First-principles data

Crystal	Symmetry	System	Method	Remark	Result
m-HfO2	-	Fe substitutional on Hf, total spin moment of 6 μB in the +2 charge state and 5 μB in the +1 charge state	HISS	the same atoms are lower as another defect; the spin is unsure; such values missed their lab check	Franck–Condon energy E_FC in final charge state +2, from the ground-state geometry of initial charge state +1 1.27 eV; S_HR in charge state +2, from the geometry of charge state +1 38; effective phonon energy at charge +2, +2/+1 configuration coordinate 28 meV; Franck–Condon energy E_FC in final charge state +1, from the ground-state geometry of initial charge state +2 1.39 eV; S_HR in charge state +1, from the geometry of charge state +2 40; effective phonon energy at charge +1, +2/+1 configuration coordinate 31 meV
wurtzite GaN	P63mc	interstitial F, net spin 1 μB at charge 0 and 0 μB at charge -1	DFT (r2SCAN)	one charge is never the lowest (negative U); from an extrapolated curve; such values missed their lab check	Franck–Condon energy E_FC in final charge state 0, from the ground-state geometry of initial charge state -1 1.07 eV; S_HR in charge state 0, from the geometry of charge state -1 51
alpha-Al2O3	R-3c	Sb on Al's site, net spin 1 μB at charge +1 and 0 μB at charge 0	hybrid DFT (HSE06)	one charge is never the lowest (negative U); such values missed their lab check	Franck–Condon energy E_FC in final charge state +1, from the ground-state geometry of initial charge state 0 1.43 eV; S_HR in charge state +1, from the geometry of charge state 0 26; effective phonon energy at charge +1, +1/0 configuration coordinate 47 meV; Franck–Condon energy E_FC in final charge state 0, from the ground-state geometry of initial charge state +1 1.56 eV; S_HR in charge state 0, from the geometry of charge state +1 28; effective phonon energy at charge 0, +1/0 configuration coordinate 47 meV
monoclinic ZrO2	P21/c	Li on Zr's site, net spin 1 μB at charge 0 and 0 μB at charge -1	DD-r²SCAN	such values missed their lab check	Franck–Condon energy E_FC in final charge state 0, from the ground-state geometry of initial charge state -1 1.49 eV; S_HR in charge state 0, from the geometry of charge state -1 37; effective phonon energy at charge 0, 0/-1 configuration coordinate 36 meV; Franck–Condon energy E_FC in final charge state -1, from the ground-state geometry of initial charge state 0 1.63 eV; S_HR in charge state -1, from the geometry of charge state 0 40; effective phonon energy at charge -1, 0/-1 configuration coordinate 37 meV
α-quartz SiO2	P3_221	Nb substitutional on Si, total spin moment of 0 μB in the +1 charge state and 1 μB in the 0 charge state	DFT (r2SCAN)	such values missed their lab check	Franck–Condon energy E_FC in final charge state +1, from the ground-state geometry of initial charge state 0 1.51 eV; S_HR in charge state +1, from the geometry of charge state 0 44; effective phonon energy at charge +1, +1/0 configuration coordinate 29 meV; Franck–Condon energy E_FC in final charge state 0, from the ground-state geometry of initial charge state +1 1.41 eV; S_HR in charge state 0, from the geometry of charge state +1 37; effective phonon energy at charge 0, +1/0 configuration coordinate 31 meV
diamond cubic Si	-	vanadium substitutional, total spin moment of 1 μB in the 0 charge state and 2 μB in the -1 charge state	hybrid DFT (HSE06)	the spin is unsure; such values missed their lab check	Franck–Condon energy E_FC in final charge state 0, from the ground-state geometry of initial charge state -1 0.04 eV; S_HR in charge state 0, from the geometry of charge state -1 1.4; effective phonon energy at charge 0, 0/-1 configuration coordinate 26 meV; Franck–Condon energy E_FC in final charge state -1, from the ground-state geometry of initial charge state 0 0.04 eV; S_HR in charge state -1, from the geometry of charge state 0 1.4; effective phonon energy at charge -1, 0/-1 configuration coordinate 27 meV
wurtzite AlN	P63mc	Y on Al's site next to a vacancy of Al, net spin 2 μB at charge -1 and 1 μB at charge -2, in a metastable form at charge -2	DD-r²SCAN	such values missed their lab check	Franck–Condon energy E_FC in final charge state -1, from the ground-state geometry of initial charge state -2 0.82 eV; S_HR in charge state -1, from the geometry of charge state -2 15; effective phonon energy at charge -1, -1/-2 configuration coordinate 46 meV; Franck–Condon energy E_FC in final charge state -2, from the ground-state geometry of initial charge state -1 0.86 eV; S_HR in charge state -2, from the geometry of charge state -1 16; effective phonon energy at charge -2, -1/-2 configuration coordinate 45 meV
4H-SiC	-	interstitial Ti atom, total spin moment of 0 μB in the +4 charge state and 1 μB in the +3 charge state	DFT (r2SCAN)	an unsure charge correction; one charge would lose its carrier to a band; such values missed their lab check	Franck–Condon energy E_FC in final charge state +4, from the ground-state geometry of initial charge state +3 0.39 eV; S_HR in charge state +4, from the geometry of charge state +3 7.1; effective phonon energy at charge +4, +4/+3 configuration coordinate 48 meV; Franck–Condon energy E_FC in final charge state +3, from the ground-state geometry of initial charge state +4 0.41 eV; S_HR in charge state +3, from the geometry of charge state +4 7.2; effective phonon energy at charge +3, +4/+3 configuration coordinate 49 meV
c-BAs	-	B monovacancy, total spin moment of 2 μB in the -1 charge state and 1 μB in the -2 charge state	HISS	the spin is unsure; such values missed their lab check	Franck–Condon energy E_FC in final charge state -1, from the ground-state geometry of initial charge state -2 0.15 eV; S_HR in charge state -1, from the geometry of charge state -2 6.6; effective phonon energy at charge -1, -1/-2 configuration coordinate 22 meV; Franck–Condon energy E_FC in final charge state -2, from the ground-state geometry of initial charge state -1 0.15 eV; S_HR in charge state -2, from the geometry of charge state -1 6.3; effective phonon energy at charge -2, -1/-2 configuration coordinate 23 meV
zinc-blende SiGe	F-43m	interstitial Mn, an ordered alloy, net spin 4 μB at charge +1 and 3 μB at charge 0	DFT (r2SCAN)	the spin is unsure; such values missed their lab check	Franck–Condon energy E_FC in final charge state +1, from the ground-state geometry of initial charge state 0 0.08 eV; S_HR in charge state +1, from the geometry of charge state 0 5.3; effective phonon energy at charge +1, +1/0 configuration coordinate 16 meV; Franck–Condon energy E_FC in final charge state 0, from the ground-state geometry of initial charge state +1 0.09 eV; S_HR in charge state 0, from the geometry of charge state +1 5.1; effective phonon energy at charge 0, +1/0 configuration coordinate 17 meV
beta-Si3N4	-	defect pair of a P substitutional on Si and an interstitial H atom, net magnetization 0 μB (q = +2), 1 μB (q = +1), metastable geometry for q = +2	DFT (r2SCAN)	a lower electronic state was found; it has rearranged away from the named sites; one charge is never the lowest (negative U); the pair isn't bound at some charges; such values missed their lab check	Franck–Condon energy E_FC in final charge state +2, from the ground-state geometry of initial charge state +1 3.86 eV
zinc-blende InP	F-43m	Ga substitutional on P, total spin moment of 1 μB in the -1 charge state and 0 μB in the -2 charge state	DD-r²SCAN	such values missed their lab check	Franck–Condon energy E_FC in final charge state -1, from the ground-state geometry of initial charge state -2 0.23 eV; S_HR in charge state -1, from the geometry of charge state -2 16; effective phonon energy at charge -1, -1/-2 configuration coordinate 13 meV; Franck–Condon energy E_FC in final charge state -2, from the ground-state geometry of initial charge state -1 0.26 eV; S_HR in charge state -2, from the geometry of charge state -1 16; effective phonon energy at charge -2, -1/-2 configuration coordinate 15 meV
InGaZnO4	P2/m	Li on Zn's site, with its cations ordered, net spin 2 μB at charge +1 and 1 μB at charge 0	HISS	from an extrapolated curve; such values missed their lab check	Franck–Condon energy E_FC in final charge state +1, from the ground-state geometry of initial charge state 0 1.18 eV; S_HR in charge state +1, from the geometry of charge state 0 34
hexagonal La2O3	-	Y substitutional on La, total spin moment of 0 μB in the 0 charge state and 1 μB in the -1 charge state	hybrid DFT (HSE06)	such values missed their lab check	Franck–Condon energy E_FC in final charge state 0, from the ground-state geometry of initial charge state -1 1.05 eV; S_HR in charge state 0, from the geometry of charge state -1 37; effective phonon energy at charge 0, 0/-1 configuration coordinate 23 meV; effective phonon energy at charge -1, 0/-1 configuration coordinate 21 meV
zinc-blende ZnS	-	Sn substitutional on Zn, total spin moment of 1 μB in the +1 charge state and 0 μB in the 0 charge state	HISS	such values missed their lab check	Franck–Condon energy E_FC in final charge state +1, from the ground-state geometry of initial charge state 0 0.66 eV; S_HR in charge state +1, from the geometry of charge state 0 36; effective phonon energy at charge +1, +1/0 configuration coordinate 17 meV; Franck–Condon energy E_FC in final charge state 0, from the ground-state geometry of initial charge state +1 0.68 eV; S_HR in charge state 0, from the geometry of charge state +1 35; effective phonon energy at charge 0, +1/0 configuration coordinate 18 meV
monoclinic Ga2O3	-	O monovacancy, O site type: 3 × Ga at mean 1.91 Å, spin polarization 0 μB at q = +2 and 1 μB at q = +1, metastable minimum used for q = +2	hybrid DFT (HSE06)	one charge is never the lowest (negative U); such values missed their lab check	Franck–Condon energy E_FC in final charge state +2, from the ground-state geometry of initial charge state +1 1.84 eV